Q: What does HSE06 give for BaLaO9Si3Tl in P-1?
A: The calculated minimum direct band gap is 4.94 eV and the calculated E_g (with SOC) is 4.71 eV.

Q: What does r2SCAN give for Cs2ZrTe3 in Cmcm?
A: The calculated minimum direct band gap is 1.08 eV.